First-principles data

Compound  Case  Functional  Remark  Result
Nb_Al in RhAl(110) (Al/Rh-terminated, site depth 4.3 Å)  -  r²SCAN+rVV10 on rescaled rev-vdW-DF2 geometries  the same calculation in rev-vdW-DF2 missed its lab check on pure metals  substitution energy E_sub (Nb on the Al site, elemental solid reference states) 1.95 eV
V atom occupying an Hf site in amorphous Hf41Si11N48  mean over sites  PBEsol on r²SCAN geometries  not checked against measurements; a learned potential made the glass  energy of substitution with V and Hf chemical potentials taken from the bulk elements 2.01 eV
Rh_Si in Ti5Si3(0001) (Si/Ti-terminated, site depth 5.1 Å)  -  rev-vdW-DF2  this method missed its lab check on pure metals  substitution energy E_sub (Rh on the Si site, elemental solid reference states) 1.12 eV
Ni at one Si site 5.1 Å deep in the Si-terminated C49-TiSi2(021) slab  axes a < c < b  r²SCAN+rVV10 on rescaled rev-vdW-DF2 geometries  the same calculation in rev-vdW-DF2 missed its lab check on pure metals; the real surface would probably be partly covered by its own adatoms  Ni-for-Si replacement energy (reference states: ferromagnetic solid for Ni, elemental solid for Si) 0.22 eV